{"compound": "Ni2Pd3Au", "space_group": "Amm2", "system": "double counting: fixed, kelvin: 600", "method": "PBEsol+DMFT at 600 K with a fixed double counting", "magnetic ions' share of the states at the poorer edge of the gap by DMFT, taken as 0 if there is no gap or a wide band sets it [%]": 0.00}